Computed values

Platinum replacing rhodium in CuRhSiS4 (space group #74) (substituted fraction x = 1/4) was studied in r2SCAN, where its calculated largest eigenvalue gap in the neighborhood of the Fermi level equals 0.716 eV and its calculated HOMO-LUMO gap equals 0.000 eV.
Cd5Zn2S4Se3 (space group R3m) was studied in HSE06, where its calculated largest eigenvalue gap in the neighborhood of the Fermi level equals 1.562 eV and its calculated HOMO-LUMO gap equals 1.562 eV.
Within evGW@r2SCAN, a neutral Te vacancy (site 1 of 4) in Mg3Zn5Se4Te4 (space group Pm) (32-atom cell) is found to have a calculated largest eigenvalue gap in the neighborhood of the Fermi level of 2.553 eV and a calculated HOMO-LUMO gap of 2.553 eV.
The neutral sulfur vacancy (site 1 of 3) in Pb8S5Se3 (space group #2) (32-atom supercell) was studied in HISS, where its calculated largest eigenvalue gap in the neighborhood of the Fermi level equals 0.308 eV and its calculated HOMO-LUMO gap equals 0.308 eV.
The neutral nitrogen vacancy (site 2 of 6) in In2GaAl3N6 (space group #6) (24-atom supercell) was studied in HSE06, where its calculated largest eigenvalue gap in the neighborhood of the Fermi level equals 2.295 eV and its calculated HOMO-LUMO gap equals 0.000 eV.
Within DD-RSH-CAM, a neutral H interstitial in I (space group P2/c) (32-atom cell) (remark: doubtful) is found to have a calculated largest eigenvalue gap in the neighborhood of the Fermi level of 0.735 eV and a calculated HOMO-LUMO gap of 0.735 eV. When undoped I2 (orthorhombic) is measured, the band gap is 1.3 eV (approximate value).
Within HSE06, BaSrTa2O7 (space group #71) is found to have a calculated largest eigenvalue gap in the neighborhood of the Fermi level of 3.745 eV and a calculated HOMO-LUMO gap of 3.745 eV.
The neutral oxygen vacancy (site 3 of 3) in B-ditantalum pentoxide (space group #15) (28-atom supercell) was studied in GW (G0W0 from PBE), where its calculated largest eigenvalue gap in the neighborhood of the Fermi level equals 2.046 eV and its calculated HOMO-LUMO gap equals 1.472 eV. Measurements on undoped Ta2O5 (phase not stated) find a band gap of 4.0 eV.
Cd3Zn5Te8 (space group #160) was studied in r2SCAN, where its calculated largest eigenvalue gap in the neighborhood of the Fermi level equals 1.264 eV and its calculated HOMO-LUMO gap equals 1.264 eV.
A neutral phosphorus antisite on the arsenic site in GaAl3P2As2 (space group #35) (32-atom supercell) was studied in WC, where its calculated largest eigenvalue gap in the neighborhood of the Fermi level equals 1.210 eV and its calculated HOMO-LUMO gap equals 1.210 eV.
SrCuF4 (space group I4/mcm) was studied in r2SCAN, where its calculated largest eigenvalue gap in the neighborhood of the Fermi level equals 2.621 eV and its calculated HOMO-LUMO gap equals 2.333 eV.
Sulfur replacing tellurium (site 1 of 4) in Cd7Se3Te4 (space group #160) (substituted fraction x = 1/12) was studied in HSE06, where its calculated largest eigenvalue gap in the neighborhood of the Fermi level equals 1.022 eV and its calculated HOMO-LUMO gap equals 1.022 eV.